First-principles data

* Rb5KAsBi (P3m1): hybrid DFT (HSE06) formation energy referenced to the P-6m2 phases of K6AsBi and Rb6AsBi 6.549 meV/atom